{"compound": "Ag₃BrI₂", "space_group": "Imm2", "method": "r²SCAN", "directionally averaged hole effective mass (harmonic mean) [m0]": 0.548, "Hill shear modulus [GPa]": 4.16, "Hill-averaged Young's modulus [GPa]": 11.93, "Voigt-Reuss-Hill Poisson ratio ν_VRH": 0.434, "polycrystalline P-wave velocity [km/s]": 2.566}
{"compound": "Pb₃STeSe", "space_group": "C2/m", "system": "+2.4% biaxial strain in the (100) plane", "method": "LDA", "remark": "doubtful: the gap is so narrow that the bands may be inverted", "directionally averaged hole effective mass (harmonic mean) [m0]": 0.139}
{"compound": "C₃H₆N₈", "space_group": "P1̄", "system": "at 0.5 GPa", "method": "r²SCAN", "remark": "doubtful", "directionally averaged hole effective mass (harmonic mean) [m0]": 2.615}
{"compound": "CaOF", "space_group": "C2/m", "system": "+3.6% biaxial strain in the (001) plane", "method": "mBEEF", "remark": "doubtful", "directionally averaged hole effective mass (harmonic mean) [m0]": 7.399}
{"compound": "C₂₆H₁₀F₄S₄", "space_group": "P2₁/c", "system": "at 1 GPa", "method": "r²SCAN+D3(BJ)", "remark": "doubtful", "directionally averaged hole effective mass (harmonic mean) [m0]": 4.373}
{"compound": "MnC₁₈N₅H₁₆O₄", "space_group": "P1̄", "system": "+4.5% uniaxial strain along [001], other dimensions held", "method": "r²SCAN", "remark": "doubtful", "directionally averaged hole effective mass (harmonic mean) [m0]": 1.455}
{"compound": "GaAlBSb₃", "space_group": "Cm", "method": "SCAN", "remark": "doubtful: the gap is so narrow that the bands may be inverted", "directionally averaged hole effective mass (harmonic mean) [m0]": 0.111}
{"compound": "LuTaO₄ (lutetium tantalum oxide)", "space_group": "Cmc2₁", "system": "+3% uniaxial strain along [001], other dimensions held", "method": "LAK", "directionally averaged hole effective mass (harmonic mean) [m0]": 2.130}